surface reaction CH2CHCHC(ads) + O(ads) → CHCHCHC(ads) + OH(ads) on Ru(10-11)
functional: RPBE//rev-vdW-DF2
remark: a lower path, on which other bonds change too, may exist
activation barrier from the separately adsorbed reactants: 1.61 eV

the reaction acac* + NH3* → Hacac* + NH2* on Mo(111), Hacac: acetylacetone (enol), acac: acetylacetonate
functional: rev-vdW-DF2
remark: this method missed its lab check
activation barrier from the separately adsorbed reactants: 1.11 eV